Calculated properties

| Compound | Space group | Case | Method | Remark | Result |
|---|---|---|---|---|---|
| AlSc | Pm-3m | vacancy-mediated Cd diffusion, on the Sc sublattice, in a pair with one Sc vacancy | r2SCAN | not checked against measurements | E_b(solute–vacancy), with E_b > 0 for attraction 0.10 eV |
| interstitial H near the interface of amorphous HfO2 on amorphous In2O3 | - | 4.9 Å into the amorphous In2O3 from interface 1, bonded to 1 O at charge +1, bonded to 1 In at charge -1 | HSE06 | one site in one model; shallow levels aren't counted | Fermi-level-independent charge state in the band gap of amorphous In2O3 1 e |
| an extra Ir atom in amorphous MgSiO3 | - | charge +2, mean over cells' lowest sites | r2SCAN | this method missed its lab check; a learned potential made the glass | NN distance around Ir 1.99 Å |
| reaction Ru(PhEt)(chd)* → Ru(cyclo[CH2CHCHCHCHCH])(PhEt)* + H* on Ru(10-15) precovered with 1.2 PhEt per nm² | - | 1.69 nm² cell, PhEt: ethylbenzene, chd: 1,3-cyclohexadiene | rev-vdW-DF2 | this method missed its lab check on clean surfaces' barriers | transition-state energy referenced to the vapor-phase reactant -4.94 eV; coverage-induced shift of the transition-state energy from its clean-surface value, both relative to the gas phase 0.31 eV |
| monoclinic O2Zr | P21/c | Cl at the O position neighboring Hf at the Zr position (Cl(O)–Hf(Zr)), charge 0, spin 1/2, on the O site with 3 Zr at a mean 2.09 Å, about C1 symmetry, nucleus: Zr with 7 O at 2.06 to 2.29 Å, 5.58 Å from the atom with the most spin | HSE06 | not checked against measurements | quadrupolar coupling constant of ⁹¹Zr -25.9 MHz; asymmetry of the EFG tensor 0.08 |
| amorphous mixed oxide of indium, gallium and zinc in the atomic proportions 2:1:3 | - | O atom (bonded to 2 In and 2 Zn; 2.65 Å from the defect) at an O vacancy (charge +2; the missing O was bonded to 2 Ga and 2 Zn; nearest metals Ga at 2.1 Å, Zn at 2.2 Å, Zn at 2.4 Å, Ga at 2.4 Å and Zn at 3.2 Å) | r2SCAN | not checked against measurements; a learned potential made the glass; without the cell's charged background, about 0.2 eV higher per unit of positive charge; with the core hole its sign may differ | initial-state O 1s core-level shift (CLS) from the mean O binding energy in the defect-free film 0.31 eV; defect-induced initial-state shift in the O 1s binding energy of the same atom 0.43 eV |
| GaAs(110), with one OH on each top Ga and one H on each top As | - | etch step *Ga + *AsH + HF(g) + H2O(g) → *Ga-F + *AsH-H + H2O(g) (HF splitting its H-F bond over Ga and AsH, with H2O as the proton's relay), 1.35 nm² cell | rev-vdW-DF2//r2SCAN+rVV10 | not checked against measurements; the surface is metastable, as it has a lower form | co-adsorption energy of both molecules before reaction (negative if bound) -1.31 eV; energy change of reaction, separated reactants to products after desorption -0.12 eV |
| gaseous AuH | - | name: gold monohydride | binary-encounter-Bethe (BEB) theory on G0W0 levels//ωB97X-D3(BJ) | not checked against measurements | 70 eV total electron ionisation (EI) cross-section 7.23 Å²; 100 eV total electron ionisation (EI) cross-section 7.07 Å²; 200 eV total electron ionisation (EI) cross-section 5.76 Å²; 500 eV total electron ionisation (EI) cross-section 3.48 Å²; 1000 eV total electron ionisation (EI) cross-section 2.14 Å² |
| surface dissociation of AlH(acac)* into AlH* and acac* on Al-terminated NiAl(100) | - | acac: acetylacetonate | optB88-vdW//rev-vdW-DF2 | the same calculation in rev-vdW-DF2 missed its lab check | activation barrier relative to the adsorbed reactant 0.85 eV |
| beta-Ga2O3 | C2/m | Li on Ga's site next to Li on Ga's site, charge -1, spin 1/2, on the Ga site with 4 O at a mean 1.84 Å and the Ga site with 4 O at a mean 1.84 Å, about C2 symmetry, nucleus: Ga with 6 O at 1.94 to 2.10 Å, 1.94 Å from the atom with the most spin, mean of 2 alike | HSE06 | the isotropic part lacks core polarization | A_iso(⁶⁹Ga) -48.5 MHz; Ga-69 dipolar hyperfine constant A_dip (A∥ = A_iso + 2A_dip) 0.49 MHz |
| In2O3 (amorphous) | - | O atom (bonded to 4 In; 2.82 Å from the defect) at an O vacancy holding one H (charge +1; as H on metal; the missing O was bonded to 4 In; nearest metals In at 2.0 Å, In at 2.3 Å, In at 2.4 Å, In at 2.8 Å and In at 4.0 Å) | r2SCAN | not checked against measurements; a learned potential made the glass; without the cell's charged background, about 0.2 eV higher per unit of positive charge; with the core hole its sign may differ | initial-state O 1s core-level shift (CLS) from the mean O binding energy in the defect-free film -0.12 eV; defect-induced initial-state shift in the O 1s binding energy of the same atom 0.14 eV |
| alpha-GaN | - | As at the N position neighboring B at the Ga position (As(N)–B(Ga)), net spin moment: 0 μB for charge +2, 1 μB for charge +1 | HISS | one vibration describes it poorly; such barriers missed their lab check, and real ones can be far lower | classical barrier to hole trapping by the defect in charge state +1, from configuration-coordinate curves 0.02 eV |
| gas-phase reaction Mo(N(CH3)2)4 + cyclo[NHSiH2NHSiH2] → Mo(cyclo[NSiH2NHSiH2])(N(CH3)2)3 + HN(CH3)2 | - | second reactant: a molecular model of a silazane ring of two Si; surface modeled: silicon nitride | transition-state theory with Eckart tunneling on r2SCAN-D4//ωB97X-D3(BJ) | not checked against measurements; a structure keeps a stray imaginary mode | log₁₀ of the second-order rate constant (cm³ molecule⁻¹ s⁻¹) in the infinite-pressure limit at 100 °C -22.0; log₁₀ of the second-order rate constant (cm³ molecule⁻¹ s⁻¹) in the infinite-pressure limit at 200 °C -20.7; log₁₀ of the second-order rate constant (cm³ molecule⁻¹ s⁻¹) in the infinite-pressure limit at 300 °C -19.8; log₁₀ of the second-order rate constant (cm³ molecule⁻¹ s⁻¹) in the infinite-pressure limit at 400 °C -19.1 |
| neutral Si–N hydrolysis of Si(NHSiH3)(NH2)2-NHSiH3 (Si3N4 cluster model) in water | - | +3 explicit H2O, pure H2O, associative | LC-ωPBE-D3(BJ)/SMD//B3LYP-D4 | this method missed its lab check | G(INT4, adduct) − G(separated reactants) at 25 °C 5.1 kJ/mol; ΔG for forming the fifth intermediate, an adduct, from the separate reactants at 25 °C 10.0 kJ/mol |
| (111)-oriented germanium in which every top surface atom carries one H atom | - | etch step (*Ge)GeH2Cl → *GeH + GeHCl(g) (GeHCl leaving), in-plane cell area of 1.25 nm² | rev-vdW-DF2//r2SCAN+rVV10 | r2SCAN+rVV10 missed its lab check on desorption | energy change on reaction to the separated products 1.58 eV |
| N interstitial at the coincidence-site interface between θ-CuAl2(001) (Al-terminated) and WC-type TaN(0001) (Ta-terminated) | - | 1 solute per 1.08 nm², 3:15 surface unit cell match, twist angle 15°, TaN strain 0.1% and -3.7% | RPBE | not checked against measurements; an idealized interface, with no sites tried inside the TaN | energy of the solute at its most stable segregation site minus that at an interstitial site in bulk CuAl2 -0.49 eV |
| substitutional Mg on an Ga site near the amorphous Al2O3/amorphous InGa3Zn2O8 interface | - | 0.3 Å into the amorphous InGa3Zn2O8 from interface 1, at a site bonded to 4 O, Fermi level at the VBM of amorphous InGa3Zn2O8, against hcp Mg and α-Ga | HISS | one site in one model; a hybrid's energy for a metal is a doubtful reference; not checked against measurements | formation energy, charge state 0 0.50 eV; formation energy, charge state -1 2.19 eV |
| O vacancy–NH complex near the amorphous SiO2/amorphous InGaZnO4 interface (model 2) | - | within non-crystalline InGaZnO4, 2.3 Å from interface no. 1 | HSE06 | one site in one model; a metastable level; the passivant doesn't stay bonded at the defect; the defect moves or rebonds away from this site; includes a wider rearrangement of the stack; an unsure charge correction; this method missed its lab check | ε(+4/+3) − E_VBM, a-InGaZnO4 1.27 eV |
| diffusion of the interstitial O along the coincidence interface of Si-terminated CoSi2(111) with bcc Ta(110) | - | matched at 5:8 surface cells, rotated by 24.7°, Ta strained by 0.5% and -1.5% | PBEsol | the same calculation in r2SCAN missed its lab check; an idealized interface | migration energy along [-101] 1.13 eV; migration energy along [1-21] 1.13 eV; lowest-direction migration energy relative to bulk 0.24 eV; migration barrier in the easiest direction minus the bulk's, plus the segregation energy -2.62 eV |
| cleavage of adsorbed SiH3CH3 to adsorbed SiH2CH3 plus adsorbed H on Ni/Si-terminated NiSi(111) precovered to 1.9 dmap per nm² | - | 1.54 nm² cell, dmap: 1-dimethylamino-2-propoxide | rev-vdW-DF2 | this method missed its lab check on clean surfaces' barriers; the layer rearranges into a lower form than its reference; the layer has a lower arrangement that the search missed; the saddle has no imaginary mode on a rigid slab; the barrier may be too low, as DFT didn't follow the whole path; the top lies below the separated reactants or products | E_a of the reverse step, with the products adsorbed apart as the reference 1.17 eV |
| transition state 2 of the Si(NHSiH3)(OH)2-NHSiH3 + H2PO4⁻ reaction in water (Si-N cleavage, silicon nitride cluster model) | - | 3 further explicit waters, etchant at 1 mol/L, associative path; at this point: Si-N breaks | B3LYP-D4/C-PCM | - | silicon–nitrogen separation along the bond to the leaving group 2.678 Å; magnitude of the imaginary vibrational frequency 82 cm-1 |
| H interstitial near the o-Hf0.5Zr0.5O2(100)/a-SiO2 interface | - | at a depth of 2.3 Å inside orthorhombic Hf0.5Zr0.5O2 measured from interface 1, with 1 O bond(s) in the +1 charge state and 1 Si bond(s) in the -1 charge state | TASK | one site in one model; the H stays a proton, with its electrons on the stack's own atoms; its depth differs with its charge; the same calculation in HSE06 missed its lab check | disproportionation energy U_eff for 2 D^q → D^(q+1) + D^(q−1), q = 0 -4.16 eV |
| bond scission step AlH(CH3)2* → Al(CH3)2* + H* on the Al/Co-terminated (110) facet of CoAl decorated with Al adatoms at 14.3 nm⁻² | - | A = 0.91 nm² | rev-vdW-DF2 | - | transition-state Al–H bond length for the bond being broken 2.67 Å; abs(ν_imag) at the TS, rigid slab 92 cm-1; net adsorbate charge at the transition state from Bader analysis -0.48 e; zero-point energy correction to the forward activation energy -0.04 eV |
| a-In-Zn-O (cation ratio In:Zn = 5:1) | - | O atom (neighbours In at 2.01 Å (which has 6 O), In at 2.12 Å (6 O), In at 2.16 Å (5 O); 2.68 Å from the defect) at interstitial H (charge -1; as H on metal; nearest metals In at 1.8 Å, Zn at 1.9 Å, In at 2.8 Å, Zn at 2.9 Å and In at 2.9 Å) | HSE06 ΔSCF on r2SCAN geometries | not checked against measurements; a learned potential made the glass; usually not the lowest form at this charge; without the cell's charged background, about 0.2 eV higher per unit of positive charge | XPS chemical shift ΔE_b of the O 1s level relative to its mean in the defect-free film -0.62 eV |